DFT results

| Compound | Symmetry | System | Theory | Remark | Principal ¹⁷O hyperfine value (smallest in size) [MHz] | Principal ¹⁷O hyperfine value (middle in size) [MHz] | Principal ¹⁷O hyperfine value (largest in size) [MHz] | Core-polarization part of the isotropic ¹⁷O hyperfine coupling [MHz] |
|---|---|---|---|---|---|---|---|---|
| monoclinic HfO2 | P2_1/c | point defect Co_i, charge 0, spin 1/2, about C1 symmetry, nucleus: O with 4 Hf at 2.10 to 2.29 Å, 2.89 Å from the atom with the most spin | HSE06 hybrid DFT | - | 7.03 | 7.18 | 21.9 | -4.11 |
| α-quartz SiO2 | P3221 | C on Si's site next to interstitial H, charge 0, spin 1/2, about C1 symmetry, nucleus: O with 1 C at 1.37 Å and 1 Si at 1.65 Å, 1.37 Å from the atom with the most spin | HSE06 hybrid DFT | this charge is never the stable one | 5.85 | 6.76 | -43.8 | 11.9 |
| α-Al2O3 | R-3c | Fe on Al's site, charge +1, spin 1, about C1 symmetry, nucleus: O with 1 Fe at 1.84 Å and 3 Al at 1.90 to 2.05 Å, 1.84 Å from the atom with the most spin | HSE06 hybrid DFT | - | -3.15 | 9.31 | -11.5 | 1.75 |
| HfZrO4 | Pc | Al on Zr's site, polar orthorhombic phase, Hf and Zr in alternate (001) planes, charge +1, spin 1, about C1 symmetry, nucleus: O with 1 Al at 1.95 Å, 1 Zr at 2.05 Å and 1 Hf at 2.19 Å, 2.4 Å from the atom with the most spin | HSE06 hybrid DFT | a lower, rearranged state exists | -2.64 | -10.4 | -36.1 | 11.3 |
| periclase (MgO) | - | point defect C_O, charge +3, spin 1/2, about Cs symmetry, nucleus: O with 6 Mg at 2.07 to 2.15 Å, 2.48 Å from the atom with the most spin | HSE06 hybrid DFT | this charge is never the stable one | -17.6 | -17.6 | -45.8 | 7.33 |
| wurtzite ZnO | - | nearest-neighbor V_Zn–F_O pair, charge 0, spin 1/2, about C1 symmetry, nucleus: O with 4 Zn at 1.96 to 1.99 Å, 3.02 Å from the atom with the most spin | HSE06 hybrid DFT | - | 1.85 | 1.93 | -14.4 | 4.49 |
| HfSiO4 | I41/amd | vacancy of O next to a vacancy of Si, charge -1, spin 1/2, about C1 symmetry, nucleus: O with 2 Hf at 2.05 to 2.13 Å and 1 O at 2.22 Å, with the most spin | HSE06 hybrid DFT | this charge is never the stable one | 66.5 | 68.4 | -322 | 111 |
| baddeleyite (ZrO2) | - | nearest-neighbor O_i–O_i pair, charge +1, spin 1/2, about C1 symmetry, nucleus: O with 3 Zr at 2.07 to 2.15 Å and 1 O at 2.24 Å, 2.24 Å from the atom with the most spin | HSE06 hybrid DFT | - | -1.67 | -1.93 | -80.3 | 22.4 |
| hexagonal La2O3 | - | nearest-neighbor H_i–H_i pair, charge -1, spin 1/2, about C2 symmetry, nucleus: O with 4 La at 2.36 to 2.45 Å and 1 H at 2.46 Å, 2.46 Å from the atom with the most spin, mean of 2 alike | HSE06 hybrid DFT | this charge is never the stable one | -2.47 | -2.56 | -31.4 | 8.20 |
| bixbyite In2O3 | Ia-3 | interstitial H next to interstitial O, charge 0, spin 1/2, about C1 symmetry, nucleus: O with 2 In at 2.13 to 2.18 Å and 1 O at 2.42 Å, part of the defect and with the most spin | HSE06 hybrid DFT | this charge is never the stable one | 79.0 | 80.6 | -277 | 103 |
| anatase TiO2 | I41/amd | N on O's site, charge +2, spin 1/2, about Cs symmetry, nucleus: O with 1 N at 1.37 Å and 2 Ti at 1.96 to 2.09 Å, 1.37 Å from the atom with the most spin | HSE06 hybrid DFT | this charge is never the stable one | 14.8 | 20.0 | -126 | 39.8 |
| β-Si3N4 | P63/m | vacancy of Si next to interstitial O, charge +3, spin 1/2, about C1 symmetry, nucleus: O with 2 N at 1.37 to 1.41 Å, part of the defect, 1.37 Å from the atom with the most spin | HSE06 hybrid DFT | - | 11.2 | 13.9 | -25.3 | 7.53 |